Simulation summary

With r2SCAN, we obtain for cubic Ir3Ge7 (#229) (r2SCAN structure) a resistivity–mean free path product, constant-λ approximation of 136 ×10⁻¹⁶ Ω m².